Task: estimate the DFT-r2SCAN result for an O atom (bonded to 2 In and 2 Zn; 3.66 Å from the defect) at an O vacancy (charge +2; the missing O was bonded to 2 In and 2 Zn; nearest metals Zn at 1.9 Å, In at 1.9 Å, Zn at 2.0 Å, In at 2.5 Å and Zn at 3.0 Å) in a-InZnO (In:Zn = 1:2) (remark: not checked against measurements; a learned potential made the glass; without the cell's charged background, about 0.2 eV higher per unit of positive charge; with the core hole its sign may differ).
Answer: initial-state O 1s core-level binding energy shift relative to the O average in the defect-free film 0.71 eV and initial-state O 1s core-level binding energy shift relative to the same atom in the defect-free structure 0.32 eV

Task: estimate the r²SCAN on PBEsol geometries result for random substitution of aluminum by platinum in Al2Pt [Fm-3m, No. 225] (9% of Al sites, equivalent to 5.8 per 100 total lattice sites).
Answer: Fermi-level DOS per atom 0.39 states/(eV atom)

Task: estimate the r²SCAN molecular dynamics result for the recoil ejection of H2O from the surface of siloxane-reconstructed bare α-quartz SiO2(0001) after addition of HF at 7.0 nm⁻² (centre-of-mass kick of 0.8502 eV on H2O away from the surface along its normal, not covalently bonded, O lying 0.60 Å below the highest atom, 1.44 nm² cell, 0 K, single run) (remark: may be off, as the trajectory didn't conserve energy well).
Answer: H2O kinetic energy perpendicular to the surface at 17.8 fs 0.72 eV, H2O kinetic energy perpendicular to the surface at 37.3 fs 0.54 eV, H2O kinetic energy perpendicular to the surface at 59.8 fs 0.39 eV and H2O kinetic energy perpendicular to the surface at 85.3 fs 0.30 eV

Q: What does r²SCAN+rVV10 give for a free-standing (0001) film of 7 cation layers cut from wurtzite (P63mc) ZnO (2×2 cell, with 2 × (OH⁻ added on the positive face and H⁺ added on the negative face) per 36 Å² cell) (remark: not checked against measurements)?
A: The ⟨M–O⟩ bond length of 4-coordinated O at the positive polar (P⁺) termination is 1.98 angstrom, the average Bader charge on O atoms bonded to 4 cations at the positively polarized surface is -1.26 e, the average cation–OH bond length for 3-fold coordinated OH on the positive polar surface is 2.17 angstrom and the ⟨q_Bader⟩ for OH coordinated by 3 cations on the positive polar face is -0.70 e.

Task: estimate the DFT-HSE06 result for C on O's site next to interstitial Cu in alpha-Al2O3 [R-3c] (charge +1, spin 1, about C1 symmetry, nucleus: O with 4 Al at 1.84 to 2.03 Å, 2.58 Å from the atom with the most spin).
Answer: ¹⁷O A_iso -16.2 MHz, axial component of the ¹⁷O hyperfine tensor, (A∥ − A_iso)/2 -4.36 MHz, ¹⁷O quadrupolar coupling constant CQ 2.44 MHz, EFG asymmetry parameter η 0.42, Voronoi atomic spin population ρ 0.051 electrons and s-orbital spin population in the atom's PAW sphere 0.004 electrons

Q: What does RPBE//rev-vdW-DF2 give for the surface reaction MoCl3(a) → MoCl2(a) + Cl(a) on the Si termination of Mo3Si(110) in the presence of 17.7 preadsorbed Si atoms per nm² (A = 1.35 nm²) (remark: the surface itself rearranges; an adsorbed state may be short-lived; the search may have missed a lower arrangement of the layer)?
A: The forward barrier Ea,fwd, referenced to the adsorbed reactant is 0.05 eV and the reverse activation barrier from the separately adsorbed products is 0.76 eV.

Q: What does rev-vdW-DF2 give for *BH3 → *BH2 + *H on Mo(110) predosed with iodine to 6.2 atoms nm⁻² (A = 1.12 nm²) (remark: not checked against measurements)?
A: The reaction energy with each species adsorbed separately is -0.36 eV.

Task: estimate the HSE06 on r²SCAN geometries result for an O atom (bonded to 2 In and 1 Ga; 3.63 Å from the defect) at interstitial H (charge +1; as a hydroxyl; nearest metals Ga at 2.4 Å, In at 2.6 Å, In at 2.7 Å, In at 2.9 Å and In at 3.1 Å) in a-InGaO (In:Ga = 3:1) (remark: such values missed their lab check; a learned potential made the glass).
Answer: ¹⁷O quadrupolar coupling constant C_Q 6.11 MHz

Task: estimate the harmonic transition-state theory on RPBE//rev-vdW-DF2 result for the reaction Co(iPr-amd)2* + H* → Co(iPr-amd)* + HiPr-amd* on Si-terminated CoSi2(111) (HiPr-amd: N,N'-diisopropylacetamidine, iPr-amd: N,N'-diisopropylacetamidinate) (remark: the saddle is only one stage's, and another may be higher; DFT didn't follow the whole path).
Answer: log10(kf/s⁻¹) at 200 °C, per site at unit coverages -6.3, log10(kf/s⁻¹) at 300 °C, per site at unit coverages -3.2, log10(kf/s⁻¹) at 400 °C, per site at unit coverages -1.0 and base-10 logarithm of the per-site reverse rate constant in s⁻¹ at 300 °C and unit coverages -32.2

Q: What does LAK on r²SCAN geometries give for a Ga atom (bonded to 4 O; to 5 O without the defect; 2.29 Å from the defect) at an O vacancy (charge +2; the missing O was bonded to 4 Ga; nearest metals Ga at 2.1 Å, Ga at 2.2 Å, Ga at 2.3 Å, Ga at 2.5 Å and Ga at 3.4 Å) in amorphous form of Ga2O3 (remark: such values missed their lab check; a learned potential made the glass)?
A: The NQCC C_Q for Ga-71 is -22.9 MHz.

Q: What does r²SCAN+rVV10 give for the band of the rock of CH2 bonded to three Ru (mixed with the wag of CH2 bonded to three Ru; one mode per cell) at the reacting site after the step Me* → CH2* + H* (earlier: Me is adsorbed alone) on bare (0001)-oriented Ru (simulation cell of 1.0 nm²) (remark: such values missed their lab check in r2SCAN+rVV10; the product may have lower forms)?
A: The harmonic vibrational wavenumber ν̃ is 687 cm-1.

Task: estimate the DFT-r2SCAN result for a complex of an Al substitutional on Hf and interstitial Li in baddeleyite-type HfO2 (defect charge of 0).
Answer: Bader charge of one O atom 3.8 Å from the defect center -1.36 e, Bader charge of one O atom 5.3 Å from the defect center -1.29 e and Bader charge of one O atom 5.9 Å from the defect center -1.30 e